Calculated properties

Q: What does CCSD(T)//ωB97X-D3(BJ) give for the gas-phase dissociative electron attachment e⁻ + ReOBr → ReBr + O⁻ (remark: not checked against measurements; some of this molecule's thresholds have a large triples correction; includes a large, rough spin-orbit shift; a ground state's spin is unsure)?
A: The minimum energy thermochemically required for the reaction at 0 K is 5.25 eV.

Task: estimate the ωB97M-V//ωB97X-D3(BJ) result for the gas-phase DI process e⁻ + Sn(OH)₄ → 2e⁻ + Sn(OH)₃⁺ + OH (remark: not checked against measurements).
Answer: minimum energy thermochemically required for the reaction at 0 K 11.81 eV

Q: What does CCSD(T)//ωB97X-D3(BJ) give for the electron-attachment-induced cleavage of vapor-phase FeF(CO)₂ into neutral Fe(CO)₂ and the atomic fluorine anion (remark: not checked against measurements; a ground state's spin is unsure; spin-contaminated)?
A: The minimum energy thermochemically required for the reaction at 0 K is 1.55 eV.

Q: What does CCSD(T)//ωB97X-D3(BJ) give for loss of neutral Sr(O₂CH) on electron ionization of gaseous Sr(O₂CH)₂ to leave a rearranged O₂CH⁺ cation and 2 free electrons (remark: not checked against measurements)?
A: The minimum energy thermochemically required for the reaction at 0 K is 13.16 eV.

Q: What does PBE0-D3(BJ)//ωB97X-D3(BJ) give for the gas-phase dissociative electron attachment e⁻ + GaMe2(iBu) → GaMe2⁻ + iBu (remark: not checked against measurements)?
A: The minimum energy thermochemically required for the reaction at 0 K is 2.09 eV.

Task: estimate the B2GP-PLYP-D3(BJ)//ωB97X-D3(BJ) result for the gas-phase dissociative ionization e⁻ + Zr(MeCp)Me → Zr(MeCp) + CH3⁺ + 2 e⁻ (remark: not checked against measurements; a ground state's spin is unsure; an electronic state is unsure).
Answer: minimum energy thermochemically required for the reaction at 0 K 13.08 eV

Task: estimate the r²SCAN-D4//ωB97X-D3(BJ) result for the gas-phase dissociative electron attachment e⁻ + InPhCl2 → InCl2⁻ + Ph (remark: not checked against measurements).
Answer: minimum energy thermochemically required for the reaction at 0 K -0.40 eV

Task: estimate the ωB97M-V//ωB97X-D3(BJ) result for the Fe(CO)₄⁺ + Br + 2e⁻ channel in electron ionization of gaseous FeBr(CO)₄ (remark: not checked against measurements; a ground state's spin is unsure).
Answer: minimum energy thermochemically required for the reaction at 0 K 9.65 eV

Q: What does B2GP-PLYP-D3(BJ)//ωB97X-D3(BJ) give for the gas-phase DEA channel GaBr₃(thf) + e⁻ → GaBr₂(thf)⁻ (weakly bound fragment complex) + Br (thf: tetrahydrofuran) (remark: not checked against measurements)?
A: The minimum energy thermochemically required for the reaction at 0 K is 1.30 eV.

Q: What does ωB97M-V//ωB97X-D3(BJ) give for the gas-phase DI process e⁻ + Mg(OH)₂ → 2e⁻ + Mg(OH)⁺ + OH (remark: not checked against measurements)?
A: The minimum energy thermochemically required for the reaction at 0 K is 12.03 eV.

Q: What does ωB97M-V//ωB97X-D3(BJ) give for the reaction InHFCl(g) + e⁻ → InHCl⁻(g) + F(g) (remark: not checked against measurements)?
A: The minimum energy thermochemically required for the reaction at 0 K is 2.61 eV.

Q: What does r²SCAN-D4//ωB97X-D3(BJ) give for the gas-phase dissociative ionization e⁻ + GaCl2I → GaClI⁺ + Cl + 2 e⁻ (remark: not checked against measurements)?
A: The minimum energy thermochemically required for the reaction at 0 K is 11.84 eV.